{"formula": "amorphous SiO2 with 4.1 OH per nm²", "case": "band of the Si-O stretch of OH bonded to Si (the 3rd highest in wavenumber of 3 such; 2 modes per cell) at the reacting site after the step O-SiHCl2* + H2O → O-SiHCl(OH)* + HCl (earlier: SiHCl3 binds at O-H and loses Cl as HCl), 1.5 nm² cell", "xc": "r2SCAN+rVV10", "remark": "such values missed their lab check in r2SCAN+rVV10; one small patch, and a learned potential made the glass; the product may have lower forms", "harmonic wavenumber of the band's lowest mode [cm-1]": 908, "harmonic wavenumber of the band's highest mode [cm-1]": 941, "harmonic wavenumber (as seen by a field normal to the surface) [cm-1]": 911, "harmonic wavenumber (as seen by a field parallel to the surface) [cm-1]": 922}
{"formula": "H-saturated Si0.5Ge0.5(100)-(2×1) with one H per dimerized surface atom", "case": "band of the antisymmetric N-C stretch of CH3 bonded to N (3 modes per cell) at the reacting site after the step Si-H* + Hf(NMe2)4 → Si-Hf(NMe2)3* + HNMe2, supercell cross-section 1.2 nm²", "xc": "r2SCAN+rVV10", "remark": "one random arrangement of the alloy; the product may have lower forms", "harmonic wavenumber of the band's lowest mode [cm-1]": 1175, "harmonic wavenumber of the band's highest mode [cm-1]": 1191}
{"formula": "H-saturated Si(100)-2×1 (two H per dimer, one on each Si)", "case": "band of the antisymmetric C-H stretch of CH3 bonded to C (2 modes per cell) at the reacting site after the step Si-H* + Ru(EtCp)(dmpd) → Si-Ru(EtCp)* + Hdmpd (dmpd = 2,4-dimethylpentadienyl), supercell cross-section 1.2 nm²", "xc": "r2SCAN+rVV10", "remark": "the product may have lower forms", "harmonic wavenumber of the band's lowest mode [cm-1]": 3087, "harmonic wavenumber of the band's highest mode [cm-1]": 3100, "harmonic wavenumber (as seen by a field normal to the surface) [cm-1]": 3088, "harmonic wavenumber (as seen by a field parallel to the surface) [cm-1]": 3096}
{"formula": "β-Ga2O3(010) with no adsorbed species", "case": "band of the rock of CH3 bonded to Si (mixed with the antisymmetric Si-C stretch of CH3 bonded to Si; the 3rd highest in wavenumber of 3 such; 2 modes per cell) at the reacting site after the step SiMe3(NMe2) → SiMe3* + NMe2*, supercell cross-section 1.4 nm²", "xc": "r2SCAN+rVV10", "remark": "such values missed their lab check in r2SCAN+rVV10; the product may have lower forms", "harmonic wavenumber of the band's lowest mode [cm-1]": 672, "harmonic wavenumber of the band's highest mode [cm-1]": 691}
{"formula": "Ru(0001) with a (2×2) O adlayer at quarter-monolayer coverage in hcp hollows", "case": "band of the C-H stretch of CH bonded to two C and Pt (4 modes per cell) at the reacting site after the step Pt(MeCp)Me3 → C9H15Pt* + H* (Pt(MeCp)Me3 dissociates at a C-H bond of the ring's methyl), supercell cross-section 1.0 nm²", "xc": "r2SCAN+rVV10", "remark": "such values missed their lab check in r2SCAN+rVV10; the product may have lower forms", "harmonic wavenumber of the band's lowest mode [cm-1]": 3213, "harmonic wavenumber of the band's highest mode [cm-1]": 3237}
{"formula": "β-Si3N4(0001) with NH2 and NH coverages of 6.0 and 6.0 nm⁻²", "case": "band of the scissor of NH2 bonded to Hf and Si (3 modes per cell) at the reacting site before the step N-HfCl3* + N2H4 → N-HfCl2(NHNH2)* + HCl (earlier: HfCl4 binds at N-H and loses Cl as HCl), supercell cross-section 1.5 nm²", "xc": "r2SCAN+rVV10", "remark": "such values missed their lab check in r2SCAN+rVV10", "harmonic wavenumber of the band's lowest mode [cm-1]": 1549, "harmonic wavenumber of the band's highest mode [cm-1]": 1570}
{"formula": "bare monoclinic HfO2(-111)", "case": "band of the rock of CH3 bonded to N (mixed with the antisymmetric N-C stretch of CH3 bonded to N; the lower in wavenumber of 2 such; 3 modes per cell) at the reacting site after the step SiMe3(NMe2) → SiMe3* + NMe2*, 1.3 nm² cell", "xc": "r2SCAN+rVV10", "remark": "such values missed their lab check in r2SCAN+rVV10; the product may have lower forms", "harmonic wavenumber of the band's lowest mode [cm-1]": 1117, "harmonic wavenumber of the band's highest mode [cm-1]": 1141}
{"formula": "adsorbate-free Ir(111)", "case": "band of the antisymmetric deformation of CH3 bonded to Pt (6 modes per cell) at the reacting site after the step Pt(MeCp)Me3 → C9H15Pt* + H* (Pt(MeCp)Me3 dissociates at a C-H bond of the ring's methyl), supercell cross-section 1.0 nm²", "xc": "r2SCAN+rVV10", "remark": "such values missed their lab check in r2SCAN+rVV10; the product may have lower forms", "harmonic wavenumber of the band's lowest mode [cm-1]": 1431, "harmonic wavenumber of the band's highest mode [cm-1]": 1458}
{"formula": "bare Mo(110)", "case": "band of the antisymmetric deformation of CH3 bonded to three Mo (2 modes per cell) at the reacting site after the step AlMe3 → AlMe2* + Me*, 1.1 nm² cell", "xc": "r2SCAN+rVV10", "remark": "such values missed their lab check in r2SCAN+rVV10; the product may have lower forms", "harmonic wavenumber of the band's lowest mode [cm-1]": 1307, "harmonic wavenumber of the band's highest mode [cm-1]": 1339}
{"formula": "hydroxylated alpha-Al2O3 (0001) carrying 15.3 × 10¹⁴ bridging OH/cm²", "case": "band of the antisymmetric C-H stretch of CH3 bonded to Si (6 modes per cell) at the reacting site before the step O-SiMe3* + ZnEt2 → O-ZnEt* + SiMe3Et (earlier: SiMe3(NMe2) binds at O-H and loses NMe2 as HNMe2), supercell cross-section 1.4 nm²", "xc": "r2SCAN+rVV10", "remark": "such values missed their lab check in r2SCAN+rVV10", "harmonic wavenumber of the band's lowest mode [cm-1]": 3071, "harmonic wavenumber of the band's highest mode [cm-1]": 3098}
{"formula": "bare Ge(100), with buckled dimers (p(2×2))", "case": "band of the rock of CH3 bonded to N (the 2nd highest in wavenumber of 3 such; 4 modes per cell) at the reacting site after the step Hf(NMe2)4 → Hf(NMe2)3* + NMe2*, 1.3 nm² cell", "xc": "r2SCAN+rVV10", "remark": "the product may have lower forms", "harmonic wavenumber of the band's lowest mode [cm-1]": 1138, "harmonic wavenumber of the band's highest mode [cm-1]": 1166, "harmonic wavenumber (as seen by a field normal to the surface) [cm-1]": 1143, "harmonic wavenumber (as seen by a field parallel to the surface) [cm-1]": 1150}
{"formula": "fluorinated rutile TiO2(110), with 5.2 terminal F and 5.2 bridging F per nm²", "case": "band of the symmetric Ti-F stretch of F bonded to two Ti (mixed with the motion of the slab's own bonds; 6 modes per cell), supercell cross-section 1.1 nm²", "xc": "r2SCAN+rVV10", "remark": "such values missed their lab check in r2SCAN+rVV10; one of several forms of this termination; less sure, as it couples to atoms that were held", "harmonic wavenumber of the band's lowest mode [cm-1]": 513, "harmonic wavenumber of the band's highest mode [cm-1]": 553}